We ran r2SCAN-L on La2Au3Al4Ge [P-4m2] (-3% uniaxial strain along [100]) and found that its calculated electronic band gap is 0.00 eV.

When HfSe2 [P63/mmc] is calculated with r2SCAN+D3(BJ), the formation enthalpy is -1.36 eV per atom.

We ran PET-OMat-S (machine-learned potential) on Ti5Zn2 [C2/m, No. 12] and found that its bulk modulus B0 is 104 GPa.

We ran r2SCAN on Ti4Co2CuIn4 [P2/m, No. 10] and found that its volume per atom is 17.1 Å³/atom.

When Ga2AlAs3 [I-4m2, No. 119] (-2.4% isotropic strain within the (001) plane) is calculated with MS2, the energy difference ΔE with respect to the unstrained lattice is 11.07 meV/atom and the average of the two in-plane principal stresses (tension taken as positive) is -3.331 GPa.

We ran PBEsol+U on BaCaMnO4 [I4mm, No. 107] and found that its net magnetization is 0.00 μB/atom.

When Ga6PAs5 [Cm, No. 8] is calculated with HSE06@PBE, the calculated electronic band gap is 1.45 eV.

When YInS3 [Cmc21, No. 36] is calculated with HSE06+D3(BJ), the calculated Eg (direct) is 2.880 eV and the median energy of optical transitions is 6.824 eV.

When MgZnPb4Sn2Se4S4 [Pm, No. 6] is calculated with PBEsol (remark: doubtful: the gap is so narrow that the bands may be inverted), the harmonic average of the effective mass of holes over crystal directions is 0.180 mₑ.

We ran HSE06+D3 on molybdenum diselenide [P-6m2, No. 187] (pressure: 1 GPa) and found that its cell length a is 3.250 Å, its lattice parameter c is 6.992 Å, its crystal density is 6.592 g/cm³, its mean nearest-neighbour distance is 2.502 Å, its minimum first-shell distance around Se is 2.502 Å and its longest Se–neighbour distance in the first coordination sphere is 2.502 Å. In experiments on MoSe2 (2H, P63/mmc) at ambient pressure, the density is 6.9 g/cm³.

We ran HSE06 on Ca2MnSbO6 [C2/m, No. 12] (+2.4% [001]/[010] shear strain) (remark: not the ground state) and found that its calculated electronic band gap is 2.57 eV.

We ran CAM-B3LYP+SOC on SnHg3S4 [P-43m, No. 215] (-1% isotropic strain within the (001) plane) and found that its calculated electronic band gap is 3.34 eV.

We ran r2SCAN on rhombohedral perovskite LaCuO3 (+0.5% isotropic strain within the (0001) plane) and found that its strain component in the direction normal to (0001) is -0.420 %.

When BaMgS2 [Pmmn, No. 59] is calculated with TASK, the calculated electronic band gap is 3.74 eV.

When Ag2HgSiS4 [Pmn21, No. 31] (-4.5% equibiaxial strain in (001), other strain components zero) is calculated with r2SCAN, the strong optical absorption onset E_onset at 10 μm⁻¹ is 2.625 eV, the R at 589 nm is 24.99 %, the optical constant n at 589 nm is 2.987, the 589 nm extinction coefficient is 0.178, the optical constant n at 193 nm is 2.256 and the 193 nm extinction coefficient is 1.662.

We ran mTASK on Li2CdSi [F-43m] and found that its harmonic average of the effective mass of holes over crystal directions is 0.129 mₑ.